First-principles data

gaseous PdMe2(PMe3)⁻, doublet, anion of: dimethyl(trimethylphosphine)palladium; ωB97X-D3(BJ); Hirshfeld charge on the Pd atom: 0.25 e; least positive Hirshfeld charge on one methyl ligand: -0.57 e; most positive Hirshfeld charge on one methyl ligand: -0.44 e; Hirshfeld charge on the trimethylphosphine ligand: -0.25 e; Hirshfeld spin population on the Pd atom: 0.53; lowest Hirshfeld spin population on one methyl ligand: 0.09